First-principles data

## barium strontium calcium sulfide Ba₂SrCaS₄ (No. 10)
DD-r²SCANH results
calculated smallest direct gap: 3.912 eV

## MgZn3Te4 (R3m)
r²SCAN results
frequency of the lowest Γ-point optical mode (negative values denote imaginary frequencies): 32.00 cm^-1

## Zn₃BiClI₂ (No. 6)
r²SCAN+D4+SOC results
ΔHf: -0.57 eV/atom

## NaTaOCl₄ (No. 5)
HSE06+D3(BJ) results
average volume per atom: 21.9 A^3/atom

## Mg₂Sn₄Te₂SSe₃ (No. 8)
GGA-PBEsol results
ΔHf: -0.60 eV/atom

## lithium strontium selenide Li₂SrSe₂ (No. 164)
r²SCAN+rVV10 results
me*: 0.62 mₑ

## magnesium zinc oxide Mg₃ZnO₄ (No. 12), biaxial ε∥ = +0.75%, (100) plane
PET-OMAD-S (machine-learned potential) results
directionally averaged lattice thermal conductivity κL at 300 K: 10.61 W/m·K
κl,avg (300 K, no isotope scattering): 10.94 W/m·K

## V₄SiC₂S (No. 187)
r²SCAN results
average volume per atom: 11.2 A^3/atom

## Zn₂SSe (No. 160), under biaxial strain of +2% in the (0001) plane, other dimensions fixed
DD-RSH-CAM results
calculated smallest direct gap: 2.936 eV

## manganese chromium tin oxide MnCr₂SnO₆ (No. 146)
MACE-MPA-0 (machine-learned potential) results
frequency of the lowest Γ-point optical mode (negative values denote imaginary frequencies): 145.4 cm^-1

## mercury cadmium zinc oxide Hg₂CdZnO₄ (No. 121)
GGA-PBEsol results
frequency of the lowest Γ-point optical mode (negative values denote imaginary frequencies): 30.94 cm^-1

## Ti₃Mo₂ intermetallic (No. 166)
EAM (force field) results
average volume per atom: 16.8 A^3/atom

## GaAl3N2P2 (Pm), +4.5% uniaxial strain along [001]
revM06 results
calculated energy gap: 2.74 eV

## YWN3 (R3c)
PET-OMat-S+D3(BJ) (machine-learned potential) results
average volume per atom: 12.1 A^3/atom

## CsAcTeSe (R3m), -1% uniaxial strain along [11-20]
HISS results
calculated energy gap: 2.92 eV

## Au₂Cu₃ intermetallic (No. 166)
LDA results
average volume per atom: 14.1 A^3/atom

## Li₂Sc₂STe₃ (No. 5)
r²SCAN results
mean distance d_avg of the 4 nearest atoms from the Sc site: 2.705 Å

## CuAuAg4 (C2/m)
GGA-PBEsol results
remark: doubtful: the cell and its end members may not have kept one structure
energy relative to the composition-weighted average of AuAg₂ and CuAg₂ in their Immm forms: 13.33 meV atom⁻¹

## lanthanum yttrium selenide La₃YSe₆ (No. 156)
MACE-MPA-0 (machine-learned potential) results
average volume per atom: 29.7 A^3/atom

## CdAgPt₂In₂ intermetallic (No. 115)
GGA-PBEsol results
remark: without LO-TO splitting
highest phonon wavenumber at q = 0 (without LO–TO splitting): 168 cm^-1

## wurtzite MgTe, biaxial ε∥ = +1.5%, (0001) plane
GGA-PBEsol results
remark: without LO-TO splitting
highest phonon wavenumber at q = 0 (without LO–TO splitting): 253 cm^-1

## calcium magnesium sulfide CaMg₂S₃ (No. 164)
PBEsol+D3 results
average volume per atom: 18.9 A^3/atom

## In₃AlPAs₃ (No. 160), +1.5% uniaxial strain parallel to [1-100]
GGA-PBEsol results
remark: without LO-TO splitting
highest phonon wavenumber at q = 0 (without LO–TO splitting): 354 cm^-1

## B₂Si₃GeP₂ (No. 5)
WC results
ΔHf: -0.13 eV/atom